Simulation summary

CaAu3Sn in P4/nmm by r2SCAN meta-GGA → CIELAB lightness L* 85, CIELAB red-green coordinate a* -3, b* 15, CIELAB chroma C* 16
K2BaCeO4 in P2/m by r²SCAN shifted to the HSE06 gap → long-wavelength refractive index 1.85, high-frequency dielectric constant ε∞ 3.40, refractive index at 589 nm 1.89, birefringence Δn at long wavelengths 0.155, Δn at 589 nm 0.171, Abbe's number 28
ZnMn2GeO6 in R3 by r²SCAN+U → theoretical band gap 1.01 eV
Hf3Co2Ir in Cmmm by r2SCAN meta-GGA → Co-site μ_spin magnitude (incl. SOC) 1.58 μ_B, Ir-site μ_spin magnitude (incl. SOC) 0.27 μ_B, net spin magnetic moment including spin–orbit interaction 2.77 μB per formula unit
Sc3PS2 in P-3m1 by r2SCAN meta-GGA → R at λ = 450 nm 25 %, R at λ = 550 nm 17 %, R at λ = 633 nm 14 %, R at λ = 650 nm 16 %
La3Rh7Sb4 in C2/m by r2SCAN meta-GGA → real part of the relative permittivity at 633 nm 0.70, imaginary part of the dielectric function at 633 nm 19
K3Tm(PO4)2 in P21/m by r2SCAN meta-GGA → K 3p orbital occupancy per atom 6.0, occupied K 3p band center relative to the valence band maximum -11.41 eV, Tm 5d orbital occupancy per atom 1.2, occupied Tm 5d band center relative to the valence band maximum -3.46 eV, P 3p orbital occupancy per atom 1.1, occupied P 3p band center relative to the valence band maximum -4.76 eV
Ni2VSn in C2/m by r2SCAN meta-GGA → V-site μ_spin magnitude (incl. SOC) 1.59 μ_B